Simulation summary

sulfur impurity at the (11-22)[1-100] symmetric tilt boundary in hexagonal close-packed ruthenium, solute on the Ru site 2.3 Å away from the interface plane, boundary area of 0.95 nm² per solute atom by DFT (r2SCAN) (remark: this method missed its lab check) → segregation energy from a substitutional site in bulk Ru (negative if bound) -0.18 eV